Simulation summary

Task: estimate the r2SCAN result for the 12 O atoms (those within 4 Å of the defect) at interstitial H (charge -1; as H on metal; nearest metals In at 1.8 Å, In at 1.9 Å, Zn at 2.8 Å, Zn at 3.0 Å and Zn at 3.3 Å) in low-density amorphous structure of InGaZnO4 at 5.24 grams per cubic centimetre (remark: not checked against measurements; a learned potential made the glass; usually not the lowest form at this charge; includes a lasting rearrangement of the glass; without the cell's charged background, about 0.2 eV higher per unit of positive charge).
Answer: mean initial-state chemical shift in O 1s binding energy with respect to the same sites in the defect-free host -0.06 eV